Calculated properties

Calculations on WMoSi4 in C2/m with DFT (PBE) yield a volume of 13.7 Å³/atom.